Computed values

Q: What does r2SCAN give for scandium indium nitride (ScInN₂) (space group P4/mmm) (uniaxial strain ε = +0.5% along [110]) (remark: without LO-TO splitting)?
A: The highest optical phonon frequency at Γ is 528 cm^-1.

Task: estimate the PET-OMat-S (machine-learned potential) result for Au4Al5Sn3 (space group P-42m) (remark: without LO-TO splitting).
Answer: highest optical phonon frequency at Γ 294 cm^-1

Q: What does PBE give for CuPt-ordered GaInAs2 (space group R3m) (remark: without LO-TO splitting)?
A: The highest optical phonon frequency at Γ is 240 cm^-1.

Q: What does revPBE+D3(BJ) give for PbSiAs2 (space group R3m) (remark: without LO-TO splitting)?
A: The highest optical phonon frequency at Γ is 453 cm^-1.

Q: What does RPBE give for RuCuAl (space group F-43m) (remark: without LO-TO splitting)?
A: The highest optical phonon frequency at Γ is 271 cm^-1.

Q: What does PET-OMat-S+D3(BJ) (machine-learned potential) give for Mg₅Se₄Te (space group I4̄m2) (remark: without LO-TO splitting)?
A: The highest optical phonon frequency at Γ is 326 cm^-1.

Task: estimate the LDA result for CsCl-type YRh (under an applied pressure of 2 GPa) (remark: without LO-TO splitting).
Answer: highest optical phonon frequency at Γ 153 cm^-1

Task: estimate the LDA result for cubic perovskite silver tantalate (-2% equibiaxial strain in (001)) (remark: without LO-TO splitting).
Answer: highest optical phonon frequency at Γ 694 cm^-1